ωB97X-D3(BJ) run on pre-reaction complex for the gas-phase abstraction reaction ZnCl2 + SiH3 → ZnCl + SiH3Cl, doublet finished: Zn-Cl distance (bond that the reaction breaks) = 2.13 Å, Zn-Cl Mayer bond order (bond that the reaction breaks) = 1.02, Si-Cl distance (bond that the reaction forms) = 3.47 Å, Si-Cl Mayer bond order (bond that the reaction forms) = 0.05
DFT (LDA) run on Zn and Ta co-doped wurtzite GaN (4.17% and 2.08% of cation sites, respectively), stress-free, one quasi-random Ga45Zn2TaN48 cell (remark: not checked against measurements) finished: static permittivity perpendicular to c (at fixed strain) = 10.06, static permittivity along c (at fixed strain) = 11.23
PBEsol ΔSCF on r2SCAN+rVV10 geometries run on β-Si3N4(0001) slab terminated by 6.0 NH2 and 6.0 NH per square nanometer of surface, C atom (in C2H7GaN; bonded to 3 H and C) of the adsorbed product of the step N-GaEt2* + NH3 → N-GaEt(NH2)* + C2H6 (earlier: GaEt3 binds at N-H and loses Et as C2H6), coverage 0.67 per nm² (remark: not checked against measurements; the product may have lower forms) finished: core-level C 1s binding-energy shift (relative to C bonded to 3 H and C in gaseous GaEt3) = -1.45 eV
transition-state theory on r2SCAN+rVV10 run on clean Co(0001), reaction BuPO3H2 → C4H10O3P* + H* (by C-H scission; BuPO3H2 = butylphosphonic acid), 1.47 nm² cell, gas at 10 Pa (remark: this method missed its lab check on sticking probabilities; with estimated vibrations) finished: log10 of the prefactor of the reaction from the adsorbed state in s⁻¹ (250 °C) = 13.2, log10 of the rate constant of the reaction from the adsorbed state in s⁻¹ (250 °C) = 2.6
ωB97M-V/C-PCM//B3LYP-D4 run on Si-Si bond oxidation by peracetic acid in water (Si cluster model SiH2(OH)-SiH2OH), 3 further explicit waters, etchant at 1 mol/L, multistep oxidation (remark: this method missed its lab check; the change with temperature is unreliable) finished: log10 of the Eyring rate per bond in s⁻¹ (80 °C, 1 mol/L of etchant) = -0.5
r2SCAN with semicore states run on amorphous multicomponent oxide with In, Ga and Zn cations in a mole ratio of 2:1:1, 36 In atoms, defect-free, quenched sample 2 (remark: such values missed their lab check, which had only other elements; a learned potential made the glass) finished: mean size of the quadrupole coupling C_Q of ¹¹⁵In (over all) = 210 MHz, mean size of the quadrupole coupling C_Q of ¹¹⁵In (over the 16 bonded to 5 O) = 223 MHz, mean size of the quadrupole coupling C_Q of ¹¹⁵In (over the 18 bonded to 6 O) = 196 MHz
HSE06 ΔSCF on r2SCAN+rVV10 geometries run on amorphous Al2O3 surface at a coverage of 7.2 OH per nm², surface Al atom (bonded to 5 O, and to N of the adsorbate; 1.9 Å below the adsorbate-free surface's top heavy atom) beside intact adsorbed BuNH2, coverage 0.90 per nm² (remark: one small patch, and a learned potential made the glass; the surface is metastable, as it has a lower form; its calibration, in a metal, may not carry over) finished: core-level Al 2p3/2 binding energy (from the vacuum level of the adsorbate-free surface, calibrated to one measured line) = 79.75 eV
ωB97X-D3(BJ) run on gaseous TaF4(NHtBu)⁻, doublet, anion of: (tert-butylamido)tetrafluorotantalum finished: largest F-Ta-N angle = 111 degrees
DFT (r2SCAN) run on diamond cubic Si, Ga_Si–C_i center, net spin 0 μB at charge +1 and 1 μB at charge 0, in a metastable form at charge +1 (remark: one charge would lose its carrier to a band) finished: mass-weighted displacement ΔQ between the charge states (+1/0) = 0.69 amu^½ Å, largest displacement of an atom between the charge states (+1/0) = 0.06 Å
r2SCAN+rVV10 run on a-TiO2 with a surface OH coverage of 4.1 per nm², reaction O-[C5H13O2Si]* + MoCl5 → O-MoCl4* + [C5H13O2Si]Cl at a full inhibitor layer of trimethoxy(propyl)silane (bound by Si(nPr)(OMe)3 + H* → SiC5H13O2* + CH4O; 2.0 per nm²), 1.46 nm² cell (remark: not checked against measurements; one patch of a glass that a learned potential made) finished: reaction energy (from the separated reactants to the adsorbed products) = -1.19 eV, reaction energy (from the separated reactants to the separated products) = -0.52 eV
harmonic transition-state theory on rev-vdW-DF2 run on Zn–I bond cleavage in adsorbed ZnI on Mo(110), leaving Zn* and I* (remark: this method missed its lab check on barriers; the path may rise further; the barrier may be far too high, as the path may not begin at the reactant's lowest pose; the path may not begin at the reactant's pose; only an estimate, as no saddle converged) finished: log10 of the backward rate constant in s⁻¹ (300 °C, per site at unit coverages) = 1.9
PBEsol on HSE06 geometries run on quartz (SiO2) (P3221), As_Si–C_O center, charge 0, spin 1/2, about C1 symmetry, nucleus: C with 1 O at 1.35 Å, 1 Si at 1.85 Å and 1 As at 1.89 Å, part of the defect and with the most spin finished: isotropic ¹³C hyperfine coupling a = 57.1 MHz, axial ¹³C hyperfine coupling b (A∥ = a + 2b) = 61.6 MHz, net spin on the atom (in its Voronoi cell) = 0.668 electrons
r2SCAN+rVV10 run on non-defect Ga-O bond near the interface of a-InGa3Zn2O8 covered by a-HfO2, 2.2 Å into the amorphous InGa3Zn2O8 from interface 1, total charge 0, reaction: Ga-O + HF → Ga-F + H-O (remark: one path at one site in one model; the bonds that change differ from those named; an end point may not be fully relaxed; more than one step, with one saddle converged; not checked against measurements) finished: energy of the transition state relative to the neutral site alone and HF in the gas = 0.31 eV
rev-vdW-DF2 run on loss of one F atom from adsorbed CF3C(O)O to the Ru(0001) surface, leaving CF2C(O)O* and F* (remark: this method missed its lab check) finished: activation barrier from the adsorbed reactant = 1.01 eV
RPBE on rescaled r2SCAN geometries run on Ta (Im-3m), freestanding 1.4 nm thick membrane with (110) surface orientation, made, 6 atomic layers, 300 K, current along [001] (remark: not checked against measurements) finished: ballistic conductance per width (Fermi level shifted by -0.2 eV) = 30.3 G₀/nm, ballistic conductance per width (Fermi level shifted by -0.1 eV) = 29.5 G₀/nm, ballistic conductance per width (Fermi level shifted by +0.1 eV) = 29.3 G₀/nm, ballistic conductance per width (Fermi level shifted by +0.2 eV) = 27.0 G₀/nm
r2SCAN+rVV10//rev-vdW-DF2 run on reaction Rh(acac)(CO)2* + O* → Rh(CO)2* + CH3C(O)2CHC(CH3)O* on Rh(111), acac: acetylacetonate (remark: this method puts whole depositions too far uphill; the slab's lower magnetic state isn't used) finished: reaction energy (each species adsorbed separately) = 1.11 eV